harmonic transition-state theory on rev-vdW-DF2 gives the H-elimination step cyclo[C(CH2CH3)CH2CH2CH2CH2]* → cyclo[C(CH2CH3)CH2CH2CH2CH]* + H* on an Ru(10-15) slab (remark: this method missed its lab check on barriers) a log10 of the forward rate coefficient in s⁻¹ at 200 °C of 13.0, a log10 of the forward rate coefficient in s⁻¹ at 300 °C of 13.1, a log10 of the forward rate coefficient in s⁻¹ at 400 °C of 13.1 and a log10(k_rev/s⁻¹) at 300 °C, per site at unit coverages of 5.5.

harmonic transition-state theory on RPBE//rev-vdW-DF2 predicts that MoO(CH3)Cl2(a) → MoOCl2(a) + CH3(a) on the molybdenum (110) surface (remark: a bond is so stretched that an adsorbate may be little more than its pieces; the barrier may be far too high, as the path may not begin at the reactant's lowest pose; further bonds break past the saddle) has a log10 of the forward rate coefficient in s⁻¹ at 200 °C of 6.0, a log10 of the forward rate coefficient in s⁻¹ at 300 °C of 7.1 and a log10 of the forward rate coefficient in s⁻¹ at 400 °C of 7.9.